[the Bethe-Salpeter equation (on r²SCAN's bands, from HSE06's gap)] CH2B3N3 (Pmm2, #25), gap: HSE06: E_opt (lowest bright exciton, band gap from HSE06) = 4.95 eV
[DFT (PBEsol)] Sc5MoTcC7 (Amm2, #38): magnetic moment per atom = 0.0 Bohr magnetons per atom
[r2SCAN meta-GGA] CaCu2Ga8 (I4/mmm, #139): magnetic moment per atom = 0.0 Bohr magnetons per atom
[r2SCAN meta-GGA] Ni3CuP8 (C2/m, #12): magnetic moment per atom = 0.0 Bohr magnetons per atom
[r2SCAN meta-GGA] CaNiH3 (Pm-3m), spin-orbit: if heavy: electrical resistivity due to phonon scattering at 300 K in the direction of highest conductivity (r²SCAN plus any spin-orbit coupling correction) = 2.64 micro-ohm cm, resistivity anisotropy ρ_max/ρ_min (r2SCAN, with any spin-orbit correction) = 1.00, phonon contribution to the electrical resistivity at 77 K (Ziman formula) = 0.13 micro-ohm cm, phonon-limited TCR at 300 K (r2SCAN, including any SOC correction) = 0.801 % per K, Drude relaxation time at 300 K (r2SCAN, with any spin-orbit correction) = 67.8 fs, unscreened plasma frequency (r2SCAN, spin-orbit corrected where applicable) = 5.23 eV
[HSE06 hybrid DFT] Be2Si5N8 (P-42m): calculated Eg (direct) = 4.52 eV
[r2SCAN meta-GGA] Tb4YN3 (R-3m, #166) (remark: 4f moments left out): energy by which FM order is favored over the best competing order = -8 meV per magnetic atom
[PBEsol+DMFT at 600 K with no U on the anions, paramagnetic, at long wavelengths] Mn2PtO6 (Pbcn, #60): static electronic refractive index (DFT+DMFT) = 3.28
[r²SCAN+rVV10] Rb7Na3Er4GeF24 (R3, #146): mass per unit volume = 4.64 g/cm³, formation energy with respect to competing phases = 64 meV atom⁻¹
[Boltzmann equation in PET-MAD, on a structure that the potential relaxed and DFT didn't] Cu6ThO8 (Fm-3m, #225), temperature: 300, grain: 50: wave-like tunneling fraction of κL at 300 K from the Boltzmann transport equation with a machine learning potential = 2.93 %, MLIP-BTE ratio of four-phonon to total scattering for heat-conducting modes at T = 300 K = 4.6 %, phonon mean free path at which the normalized cumulative κL reaches 0.5 (BTE with an MLFF, T = 300 K) = 59.8 nm, a-axis lattice thermal conductivity at 300 K (BTE, machine-learned potential) = 9.76 W/m-K, BTE-calculated LTC along the b axis at 300 K using a machine-learning force field (MLFF) = 9.76 W/m-K, phonon thermal conductivity along the c axis at 300 K from the BTE with an ML potential = 9.76 W/m-K
[Boltzmann equation in r²SCAN+rVV10] Rb8In27Sb19 (R3, #146), temperature: 150: average lattice thermal conductivity at 150 K from the Boltzmann transport equation with r2SCAN = 0.73 W/m-K, lowest principal lattice thermal conductivity at 150 K from the phonon Boltzmann equation with r2SCAN force constants = 0.71 W/m-K, r2SCAN Boltzmann-transport lattice thermal conductivity anisotropy (highest/lowest direction) at 150 K = 1.07, mean relative phonon linewidth at 150 K (BTE, r2SCAN) = 1.88 %, proportion of κL due to wave-like phonon tunnelling at 150 K (Boltzmann equation, r2SCAN) = 16.98 %
[r²SCAN+U] KRuO3 (Pm-3m, #221): compression modulus = 136 GPa
[r²SCAN+rVV10] Sb2O2ClF (Pc): atomic volume = 19 A^3/atom
[the Bethe-Salpeter equation (on r²SCAN's bands)] Mg3Al2N4 (C2/c, #15): Bethe-Salpeter binding energy Eb of the first singlet exciton = 0.192 eV, oscillator strength f of the lowest-energy bright exciton, maximized over light polarization = 1.2 per nm³, total oscillator strength density of the lowest-lying bright exciton = 0.40 per nm³, energy spacing from the lowest singlet exciton (S1) to the first nondark one = 0.000 meV, energy of the first bright exciton relative to the lowest singlet exciton = 0.000 meV
[r²SCAN+rVV10] In3AsSe6 (P-1): highest principal lattice thermal conductivity (LTC) at 300 K from an r2SCAN phonon BTE calculation = 1.33 W/m-K
[r2SCAN meta-GGA] PbLa2Se4 (I-42d, #122), (100) face (remark: may be polar): surface energy γ = 0.6 J m⁻²
[r2SCAN meta-GGA] Ba2PbGe2 (P4/mbm, #127): mass per unit volume = 6.40 g/cm³, formation energy with respect to competing phases = 87 meV atom⁻¹, cohesive energy (E_coh) = 3.54 eV per atom, DOS at the Fermi level = 0.64 per eV per atom
[r2SCAN meta-GGA] LaMgPd2 (Fm-3m, #225): formation energy = -0.7 eV per atom
[phonons alone in r²SCAN, at 300 K] CoGaAs (F-43m, #216), spin-orbit: if heavy: phonon-limited electrical resistivity at 300 K = 26.88 micro-ohm cm, electron mean free path λ at 300 K (r2SCAN, with any SOC correction) = 4.1 nm
[strained cells' stresses (r²SCAN)] BaMg2Sb2 (P-3m1, #164), temperature: 300, bands: hse06, carriers: electrons, doping: 19: longitudinal modulus M passed to AMSET = 76 GPa
[r²SCAN+rVV10] Hg2CdSeS2 (Cmc21, #36): compression modulus = 59 GPa
[HSE06 hybrid DFT] CdInPS (R3m, #160): calculated bandgap = 1.6 eV
[r2SCAN meta-GGA] LaCu3O4 (Pm-3n), (110) surface: work function Φ = 5.2 eV
[r2SCAN meta-GGA] HfSnO4 (P21/c, #14): r2SCAN high-frequency relative permittivity = 4.27
[r²SCAN+rVV10] Cs4Te3SeS2 (P1, #1): atomic volume = 39 A^3/atom
[r2SCAN meta-GGA] Mg2HfZr3N6 (P63/mmc): compression modulus = 211 GPa
[r2SCAN meta-GGA] BaNb2O6 (barium metaniobate) (Amm2, #38): ε_inf = 5.13, lowest Γ-point optical vibrational wavenumber = -99 cm^-1, wavenumber of the highest vibrational mode at the Brillouin zone center with TO–LO splitting = 966 cm^-1
[HSE06 hybrid DFT] NH4Cl (P4/nmm): calculated Eg (direct) = 6.60 eV
[ensemble Monte Carlo (on r²SCAN's valleys corrected by HSE06)] Hg2CdZnSeS3 (P1, #1): drop in electron drift velocity from its peak to its value at twice the peak field = 31 %, peak electron drift velocity = 2.08 10⁷ cm/s, electric field to reach 90% of the maximum electron drift velocity = 24 kV/cm, Monte Carlo electron mobility along the field = 910 cm2/V·s, electric field at peak electron drift velocity = 31 kV/cm, average electron velocity over the first 50 nm at 100 kV/cm = 3.67 10⁷ cm/s
[r2SCAN meta-GGA] W3B2 (C2/m, #12): formation energy = -0.2 eV per atom
[r²SCAN+rVV10] Bi2Sb (I4/mmm, #139): mass per unit volume = 8.87 g/cm³, formation energy with respect to competing phases = 45 meV atom⁻¹, cohesive energy (E_coh) = 2.57 eV per atom, DOS at the Fermi level = 0.10 per eV per atom; vs expt.: Bi2Sb (R-3m): density 8.886 g/cm³ (287.15 K, specific gravity of Bi-Sb alloy)
[r²SCAN+rVV10] TlAgBi2SnSe5 (R3m, #160): mass per unit volume = 7.66 g/cm³, formation energy with respect to competing phases = 13 meV atom⁻¹, cohesive energy (E_coh) = 3.18 eV per atom